First-principles data

transition-state theory on ωB97M-V//r2SCAN+rVV10 run on amorphous SiO₂ with a methylated surface, used as a model of SiOCH, having 2.8 Si-CH₃ and 1.4 OH per square nanometer, MoO2Cl2 adsorbed on a full inhibitor layer of acetylacetone (enol) (bound by Hacac + OH* → C5H7O2* + H2O; 0.7 per nm²), 1.45 nm² slab cell, gas phase at 10 Pa (remark: not checked against measurements; one patch of a glass that a learned potential made; the slab may have a lower form; with estimated vibrations) finished: log10(equilibrium coverage) of the molecularly adsorbed species at 400 °C, as a fraction of sites and with reactions neglected = -9.6